DFT results

- ordered Mg0.5Cd0.5S0.75Se0.25 (R3m): PET-OMat-S (machine-learned potential) formation energy -1.0 eV per atom